DFT results

When a Zr_i center in lakargiite (calcium zirconium trioxide) is calculated with DD-RSH-CAM (remark: further charges may be stable), the transition level (2+/4+) above Ev is 5.36 eV, the transition level (2+/4+) below Ec is 1.67 eV, the double donor level (+/2+) above Ev is 5.51 eV, the double donor level (+/2+) below Ec is 1.51 eV, the donor level (0/+) above Ev is 6.27 eV and the donor ionization energy (0/+) is 0.75 eV.

We ran r2SCAN on the Fe–Pt antisite pair in L12 Fe3Pt in Pm-3m, cubic (charge: 0) and found that its energy cost of swapping two nearby atoms is 0.43 eV.

We ran r2SCAN on a permanganate of potash(001) slab in Pnma, orthorhombic (outermost layer O, subsurface O and K, from the bulk band edges) and found that its E_vac − E_CBM is 5.59 eV.

We ran r2SCAN+rVV10 with HSE06 band edges on Ho substituting for Sn in HfSnS₃ in Pnma (growth conditions most conducive to defect formation) and found that its formation energy with the Fermi level at midgap is 0.83 eV.